Computed values

Task: estimate the PBE+D3(BJ) result for the (100) surface of orthorhombic ZnGeN2 (space group Pna21) (5.5 Å film).
Answer: ionization potential 5.66 eV